DFT results

According to PBE+D3(BJ), the (100) SrCa₂F₆ surface (space group I4/mmm, tetragonal) (5.9 Å film) (remark: doubtful: it includes the strain energy of another functional's geometry) has a surface energy of 0.78 J/m2.
At the r2SCAN level, the (110) MoGeSi surface (space group I4mm, tetragonal) (11.5 Å film) (remark: doubtful: it includes the strain energy of another functional's geometry) shows a surface energy of 2.05 J/m2.
According to PET-MAD-S 1.6 (machine-learned potential), the (11-20) BiSb surface (space group R3m, rhombohedral) (6.7 Å film) has a surface energy of 0.58 J/m2.
At the PBEsol level, the (11-20) InGaN₂ surface (space group R3m, rhombohedral) (6.7 Å film) shows a surface energy of 1.44 J/m2.
According to PET-MAD-S 1.6 (machine-learned potential), the (010) Ti₃SeS₂ surface (space group Cm, monoclinic) (4.9 Å film) has a surface energy of 1.41 J/m2.
According to PBE, the (110) MgCd₂ZnS₂O₂ surface (space group Amm2, orthorhombic) (3.5 Å film) has a surface energy of 0.45 J/m2.
At the PBEsol level, the (11-20) surface of MoSiC2 (space group P63mc) (4.6 Å film) shows a surface energy of 1.96 J/m2.
At the PBEsol level, the (10-10) Ta₂NbN₃ surface (space group P-62m, hexagonal) (13.5 Å film) shows a surface energy of 3.55 J/m2.